Calculations on hole carriers in Mg5SeS4 [I4/mmm] with HSE06 + spin-orbit coupling yield a peak thermoelectric power factor per relaxation time at 300 K for a thermopower magnitude of 100 μV/K or more of 12 ×10¹⁰ W/(m K² s).
Calculations on intermetallic TaMn4Zn [F-43m] with DFT (r2SCAN) yield a Néel temperature T_N of 137 K, a magnetic ordering temperature in the mean-field approximation of 562 K, a total magnon bandwidth W_mag of 272 meV, a maximum magnon velocity of 62 km/s and a minimum magnon velocity v_min of 45 km/s.
Calculations on a Cl dopant on a F site (Cl_F) in PbCl2-type BaF2 (Wyckoff 4c, x = 0.47, y = 0.25, z = 0.83, in the chemical potential limit that most favors the defect) with r2SCAN with HSE06 band edges yield a formation energy E_f of the defect with charge +1 for a Fermi level at the top of the valence band of -0.58 eV and a formation energy E_f of the defect with charge 0 for a Fermi level at the top of the valence band of 0.72 eV.
With r2SCAN + spin-orbit coupling, we obtain for hole carriers in Ba3Ga4O9 (barium gallium oxide) [P-1] (remark: The holes are so heavy that they may hop rather than move in bands, which the calculation assumes) a (PF/τ)_max (300 K) of 4.2 ×10¹⁰ W/(m K² s), a (PF/τ)_max (600 K) of 5.5 ×10¹⁰ W/(m K² s) and a (PF/τ)_max (900 K) of 5.8 ×10¹⁰ W/(m K² s).
Calculations on YCrWO6 (yttrium chromium tungsten oxide) [P-31c] with r2SCAN + spin-orbit coupling yield an anisotropy constant K of 0.0038 MJ/m³ and a magnetocrystalline energy of 0.0026 meV per magnetic atom.
Calculations on CeCoH5 (cerium cobalt hydride) [Cmcm] with hybrid DFT (HSE06) yield a computed bandgap of 1.38 eV.
With DFT (r2SCAN), we obtain for Ag2Al2SnS6 [C2/m] (at 300 K) a 100 × τ_4ph⁻¹/τ_total⁻¹ for heat-carrying modes of 16 and a tunnelling contribution as a percentage of thermal conductivity of 8.
With hybrid DFT (HSE06), we obtain for mobile electrons in SrGa12O19 magnetoplumbite a Seebeck coefficient S at T = 900 K and doping concentration 1e+18 cm⁻³ of -477 uV/K, a Seebeck coefficient S at T = 900 K and doping concentration 1e+19 cm⁻³ of -282 uV/K and a Seebeck coefficient S at T = 900 K and doping concentration 1e+20 cm⁻³ of -112 uV/K.